Calculated properties

DFT-r2SCAN predicts that the tetragonal strontium hafnium oxide (100) surface (5.8 Å thick) has an ionization energy of 5.54 eV.